α-cristobalite SiO2(101) with 4.9 single silanols per nm², band of the bend of OH bonded to Al (mixed with the motion of the slab's own bonds; the lower in wavenumber of 2 such; one mode per cell) at the reacting site before the step Al-O-H* + HfCl4 → Al-O-HfCl3* + HCl (earlier: AlMe3 monomer binds at O-H and loses Me as CH4, then H2O replaces the grafted group's Me with OH, releasing CH4 (twice)), 1.6 nm² cell; rev-vdW-DF2 (remark: not checked against measurements; less sure, as it couples to atoms that were held); per-cell infrared absorption intensity for light polarized normal to the surface 0.8 km/mol
H-saturated Si(100)-2×1 (two H per dimer, one on each Si), band of the umbrella of CH3 bonded to N (4 modes per cell) at the reacting site after the step Si-H* + HfCp(NMe2)3 → Si-Hf(C5H5)(NMe2)2* + HNMe2, 1.2 nm² cell; r2SCAN+rVV10 (remark: not checked against measurements; the product may have lower forms); per-cell infrared absorption intensity for light polarized normal to the surface 1.7 km/mol